DFT results

compound  space group  system  method  average displacement of first-nearest-neighbor atoms away from the defect site [Å]  max. displacement of host atoms [Å]
hexagonal LiO  #189  neutral Li monovacancy (V(Li)) (site 1 of 2), 36-atom host supercell  PBEsol  0.062  0.161
trigonal ZrTa2C3  #164  neutral C monovacancy (V(C)) (site 3 of 4), 36-atom host supercell  r2SCAN  0.085  0.085
orthorhombic ordered RuP0.5Sb0.5  #31  neutral Sb antisite on the Ru site (Sb(Ru)) (11-fold site), 32-atom host supercell  PBE  0.120  0.497
orthorhombic Zr2NbMoN4  #25  neutral Nb monovacancy (V(Nb)), 32-atom host supercell  LDA  0.115  0.159
tetragonal ordered Hf0.5Zr0.5GeO4  #82  neutral Zr antisite on the Ge site (Zr(Ge)) (site 1 of 2), 24-atom host supercell  PBEsol  0.185  0.189
HfNb2TiSi4  R3m  neutral Hf vacancy, 32-atom cell  r2SCAN  -0.138  0.152
trigonal ordered In0.25Ga0.75Se0.5S0.5  #156  neutral S antisite on the Se site (S(Se)) (site 1 of 2), 32-atom host supercell  PBE+D3(BJ)  -0.036  0.036
trigonal TaW3S6Te2  #156  neutral Te monovacancy (V(Te)) (next to 3 W), 36-atom host supercell  PBE+D3(BJ)  -0.077  0.098
hexagonal TaSiC2  #186  neutral Si monovacancy (V(Si)), 32-atom host supercell  PBEsol  0.178  0.185
MoTiSe2Te2  P3m1  neutral Te-on-Se antisite (next to 3 Mo), 24-atom cell  r2SCAN+D3(BJ)  0.054  0.054
PbCdSeTe  R3m  neutral Pb-on-Te antisite, 28-atom cell  r2SCAN  0.025  0.125
tetragonal Hf2TiC3  #139  neutral C monovacancy (V(C)) (next to 2 Hf and 4 Ti), 30-atom host supercell  PBEsol  0.119  0.153
monoclinic TiNbAl6  #12  neutral Al monovacancy (V(Al)) (next to 8 Al, 1 Nb and 3 Ti), 24-atom host supercell  PBE  -0.038  0.121
Pb2SSe  R-3m  neutral Pb vacancy, 28-atom cell  PBE  0.142  0.209
orthorhombic ordered Ga0.5Al0.5Sb0.25As0.75  #38  neutral As antisite on the Sb site (As(Sb)), 48-atom host supercell  PBEsol  -0.139  0.153
hexagonal AuCuSn2  #187  neutral Cu antisite on the Au site (Cu(Au)), 32-atom host supercell  PBEsol  -0.081  0.098
Cu2GaAlS4  I-4  neutral Al vacancy, 32-atom cell  PBE  -0.046  0.161
orthorhombic CsYCdSe3  #63  neutral Se monovacancy (V(Se)) (4-fold site), 36-atom host supercell  PBEsol  -0.228  0.657
rhombohedral GeSb2Se2Te2  #160  neutral Te monovacancy (V(Te)) (3-fold site), 28-atom host supercell  rev-vdW-DF2  -0.154  0.335
6R-CaSi2  #166  neutral Si monovacancy (V(Si)) (site 2 of 2), 24-atom host supercell  r2SCAN  0.072  0.147
Mg4SnSiO8  P2/m  neutral Si-on-Mg antisite (6-fold site), 28-atom cell  PBE  0.060  0.518
hexagonal HfN  #194  neutral Hf monovacancy (V(Hf)), biaxially strained by +1% in the (0001) plane, cell of 36 atoms  PBEsol  0.106  0.111
ZrTi3Si8  C222  neutral Si-on-Ti antisite (site 2 of 2), 24-atom cell  PBE  0.053  0.313
orthorhombic TaWC2  #25  neutral W antisite on the Ta site (W(Ta)), 32-atom host supercell  r2SCAN  -0.031  0.032
Si4Sn3Ge  P-43m  neutral Si vacancy, 32-atom cell  r2SCAN  -0.229  0.287
cubic Na2CdPb  #216  neutral Pb antisite on the Cd site (Pb(Cd)), 32-atom host supercell  r2SCAN  0.089  0.126
hexagonal HfMoN2  #187  neutral Mo monovacancy (V(Mo)), 32-atom host supercell  r2SCAN  0.179  0.326
orthorhombic YCu2  #74  neutral Y monovacancy (V(Y)), 24-atom host supercell  PBEsol  -0.030  0.158
monoclinic In5Al2N7  #5  neutral Al monovacancy (V(Al)), 28-atom host supercell  PBEsol  0.311  0.391
cubic PtCuNi  #216  neutral Pt monovacancy (V(Pt)), 24-atom host supercell  PBEsol  -0.771  0.771
tetragonal GaPO4  #82  neutral P monovacancy (V(P)), 30-atom host supercell  PBEsol  -0.207  0.930
monoclinic ordered MgGa1.5Al0.5O4  #8  neutral Ga monovacancy (V(Ga)) (4-fold site), 28-atom host supercell  PBE  0.231  0.259